Within HSE, C replacing Ga near the interface between an Al2O3 overlayer and GaN(0001) (1.3 Å from the Al2O3/Ga-face GaN(0001) interface (interface 1), on the GaN side) (remark: one site in one model; this method missed its lab check) is found to have a Fermi level position above the GaN VBM where the stable charge state changes between +1 and 0 of 2.67 eV.